formula & space group & functional & energy of formation [eV per atom] & observed \\
\hline
fangite (AsS$_4$Tl$_3$) & - & vdW-DF3-opt2 & -0.31 & - \\
cubic CaTiO3 & Pm-3m & vdW-DF-cx & -3.26 & CaTiO3 (Pnma): formation enthalpy -1658.5 kJ/mol (298 K) \\